{"compound": "monoclinic NiPd3(001) surface", "space_group": "No. 15", "system": "4.4 Å thin film", "method": "PBEsol", "electronic density of states near the Fermi level (within about 0.2 eV) [states/eV per atom]": 1.638, "spin polarization ratio near the Fermi energy [%]": -71.20, "highest spin magnetic moment among all atomic sites [Bohr magnetons]": 1.061}
{"compound": "tetragonal O2Sn", "space_group": "No. 122", "method": "PBE+D3(BJ)", "calculated bandgap [eV]": 2.26, "lab value": "O2Sn (phase not stated): band gap 3.5 eV (approximate value, undoped n-type)"}
{"compound": "ZrTiSiGe", "space_group": "P21/m", "system": "(010) surface, 3.7 Å film", "method": "PBEsol", "work function [eV]": 4.02}
{"compound": "orthorhombic Fe2PdPt(110) surface", "space_group": "No. 47", "system": "6.5 Å thin film", "method": "PBEsol", "mean nearest-neighbour (NN) spacing [Å]": 2.595, "film thickness (nucleus to nucleus) [Å]": 4.364, "closest atom–atom distance [Å]": 2.580}
{"compound": "cubic FeRu2V", "space_group": "No. 225", "system": "molybdenum at the vanadium position, 1-in-8 replacement", "method": "PBEsol", "electronic density of states near the Fermi level (within about 0.4 eV) [states/eV per atom]": 0.962, "net spin magnetisation per cell [Bohr magnetons]": 32.83, "highest spin magnetic moment among all atomic sites [Bohr magnetons]": 2.897}
{"compound": "PdNiSi2", "space_group": "Pmn21", "system": "(010) surface, 5.3 Å film", "method": "SevenNet-0 (machine-learned potential)", "surface energy σ [J m-2]": 1.09}
{"compound": "zinc-blende SZn", "method": "HSE06@PBE", "calculated direct band gap [eV]": 3.412, "lab value": "band gap 3.54 eV (β, 300 K)"}
{"compound": "monoclinic MgO3Si", "space_group": "No. 12", "system": "nitrogen at the oxygen position (site 2 of 3), 1-in-18 replacement", "method": "LDA", "net spin magnetisation per cell [Bohr magnetons]": 1, "highest spin magnetic moment among all atomic sites [Bohr magnetons]": 0.504}